Computed values

A Ga atom (bonded to 4 O; 3.54 Å from the defect) at an O vacancy holding one H (charge +1; as H on metal; the missing O was bonded to 2 Ga and 1 Zn; nearest metals Ga at 1.8 Å, Zn at 2.3 Å, Ga at 2.3 Å, Zn at 3.1 Å and Ga at 3.1 Å) in amorphous In-Ga-Zn-O (In:Ga:Zn = 1:3:6) was studied in r2SCAN (remark: such values missed their lab check; a learned potential made the glass), where its quadrupole interaction constant C_Q of the ⁷¹Ga nucleus equals 13.6 MHz and its electric field gradient asymmetry parameter equals 0.50.
A Ga atom (bonded to 4 O; 3.86 Å from the defect) at interstitial H (charge +1; as a hydroxyl; nearest metals Zn at 2.3 Å, Zn at 2.4 Å, Ga at 2.5 Å, Ga at 2.8 Å and In at 3.2 Å) in amorphous InGaZnO₄ cooled from the melt at 270 K/ps was studied in HSE06 on r2SCAN geometries (remark: such values missed their lab check; a learned potential made the glass), where its quadrupole interaction constant C_Q of the ⁷¹Ga nucleus equals 11.9 MHz.
Within LAK on r2SCAN geometries, a Ga atom (bonded to 4 O; 3.73 Å from the defect) at interstitial H (charge +1; as a hydroxyl; nearest metals Zn at 2.6 Å, In at 2.6 Å, In at 2.6 Å, Zn at 3.0 Å and Ga at 3.0 Å) in amorphous In-Ga-Zn oxide (In:Ga:Zn = 2:1:1) (remark: such values missed their lab check; a learned potential made the glass) is found to have a quadrupole interaction constant C_Q of the ⁷¹Ga nucleus of -17.5 MHz.
A Ga atom (bonded to 5 O; 3.48 Å from the defect) at an O vacancy (charge +2; the missing O was bonded to 3 Ga; nearest metals Ga at 2.2 Å, Ga at 2.4 Å, Ga at 2.7 Å, Ga at 3.4 Å and Ga at 3.5 Å) in amorphous Ga2O3 was studied in HSE06 on r2SCAN geometries (remark: such values missed their lab check; a learned potential made the glass), where its quadrupole interaction constant C_Q of the ⁷¹Ga nucleus equals -10.4 MHz.
A Ga atom (bonded to 4 O at 1.82 to 1.91 Å) (the higher in coupling of 2 such) in amorphous In-Ga-Zn-O (In:Ga:Zn = 1:1:2) (defect-free, melt-quenched sample 1) was studied in r2SCAN (remark: such values missed their lab check; a learned potential made the glass), where its quadrupole interaction constant C_Q of the ⁷¹Ga nucleus equals 22.1 MHz and its electric field gradient asymmetry parameter equals 0.50.
Within r2SCAN, a Ga atom (bonded to 4 O; 2.91 Å from the defect) at interstitial H (charge +1; as a hydroxyl; nearest metals Ga at 2.5 Å, In at 2.6 Å, Zn at 2.7 Å, Ga at 2.9 Å and Ga at 3.3 Å) in amorphous In-Ga-Zn-O (In:Ga:Zn = 1:3:2) (remark: such values missed their lab check; a learned potential made the glass) is found to have a quadrupole interaction constant C_Q of the ⁷¹Ga nucleus of 10.7 MHz and an electric field gradient asymmetry parameter of 0.67.
A Ga atom (bonded to 4 O; 3.16 Å from the defect) at an O vacancy (charge +2; the missing O was bonded to 2 In and 1 Ga; nearest metals In at 2.4 Å, Ga at 2.6 Å, Ga at 2.8 Å, In at 3.0 Å and Ga at 3.2 Å) in amorphous In-Ga-Zn-O (In:Ga:Zn = 1:2:1) was studied in HSE06 on r2SCAN geometries (remark: such values missed their lab check; a learned potential made the glass), where its quadrupole interaction constant C_Q of the ⁷¹Ga nucleus equals -9.8 MHz.